Calculated properties

Sn4AsSe3 [R-3m] by DFT (PBEsol) → density 6.42 g/cm³, energy above competing phases 26 meV/atom, states at Fermi level 0.41 per eV per atom
GeAsSe [P-3m1] by r2SCAN+rVV10 → density 5.50 g/cm³, energy above competing phases 49 meV/atom, cohesive energy 3.43 eV/atom, states at Fermi level 0.03 per eV per atom [lab value: GeAsSe (orthorhombic): density 5.03 g/cm³ (calculated from X-ray cell)]
SbTe2 [C2/m] by r2SCAN+rVV10 → density 6.12 g/cm³, energy above competing phases 26 meV/atom, cohesive energy 2.68 eV/atom
Ga3O3(BO3) [P63/m] by r2SCAN meta-GGA → density 5.18 g/cm³, energy above competing phases 35 meV/atom, cohesive energy 5.31 eV/atom
Cs5NiO2(O2)2 [P1] by r2SCAN+U → density 4.55 g/cm³, energy above competing phases 26 meV/atom
Co3Si2O5Cl4 [P31m] by r2SCAN+U+rVV10 → density 3.65 g/cm³, energy above competing phases 89 meV/atom
Sb4TeSe5 [R3m] by r2SCAN+rVV10 → density 5.96 g/cm³, energy above competing phases 16 meV/atom, cohesive energy 2.97 eV/atom
SrRhAl4Si2 [P4/mmm] by r2SCAN meta-GGA → density 4.01 g/cm³, energy above competing phases -23 meV/atom, cohesive energy 4.45 eV/atom, states at Fermi level 0.20 per eV per atom
CuTaO3 [C2/m] by r2SCAN+U → density 7.06 g/cm³, energy above competing phases 29 meV/atom
AuInSiTe4 [I-4] by r2SCAN meta-GGA → density 6.31 g/cm³, energy above competing phases 29 meV/atom, cohesive energy 3.01 eV/atom
YMgPt2 [P4/mmm] by r2SCAN meta-GGA → density 11.30 g/cm³, energy above competing phases 62 meV/atom, cohesive energy 5.37 eV/atom, states at Fermi level 0.32 per eV per atom
Ti6MnFe14Si7 [R-3] by r2SCAN meta-GGA → density 7.02 g/cm³, energy above competing phases 25 meV/atom, cohesive energy 5.08 eV/atom, states at Fermi level 0.37 per eV per atom
spinel Co3O4 by r2SCAN+U → density 6.05 g/cm³ [lab value: density 6.07 g/cm³ (288 to 298 K)]
Y5SnS4 [I4/m] by r2SCAN+rVV10 → density 5.04 g/cm³, energy above competing phases 47 meV/atom, cohesive energy 5.75 eV/atom, states at Fermi level 0.35 per eV per atom
Re2IrGaGe4 [P-4n2] by r2SCAN meta-GGA → density 12.47 g/cm³, energy above competing phases 124 meV/atom, cohesive energy 5.06 eV/atom
Fe(OH)F [R3m] by r2SCAN+rVV10 → density 3.67 g/cm³, energy above competing phases 51 meV/atom, cohesive energy 4.37 eV/atom